crystal; space group; method; relaxed volume (MLIP only) [A^3/atom]; ML-potential formation energy at its own relaxed geometry [eV/atom]; energy above the hull after geometry optimization with a machine-learning force field alone [meV per atom]
Al1 I1 Se1; P3m1, #156; a learned potential, which relaxed it where DFT didn't; 26.21; -0.887; 84
CsV3Sn5; P6/mmm; the learned potential PET-OMATPES, at its own relaxed structure and not DFT's; 28.46; -0.103; 57
Th3IrAs2; P4/nmm; the learned potential PET-MAD, at its own relaxed structure and not DFT's; 26.44; -1.382; 33
NaAlVO4; C2/m; the learned potential PET-OMATPES, at its own relaxed structure and not DFT's; 9.53; -2.680; 85
Li3 Nb1 P2; P-3m1, #164; a learned potential, which relaxed it where DFT didn't; 13.12; -0.664; 245
Cu1 Mn1 O5 P1; C2/c, #15; a learned potential, which relaxed it where DFT didn't; 10.86; -1.975; 26
Cu1 Na1 O6 V2; Immm, #71; the learned potential PET-OMATPES, at its own relaxed structure and not DFT's; 9.57; -2.120; 49
Cl1 Eu1 H4 O3; Pmn2_1, #31; the learned potential PET-OMATPES, at its own relaxed structure and not DFT's; 10.62; -1.672; 15